Calculated properties

A neutral Au-on-Ag antisite in Au3AgIn (P3m1) (30-atom cell, from the pure elements) was studied in PET-OMAD-S (machine-learned potential), where its E_f equals 0.01 eV.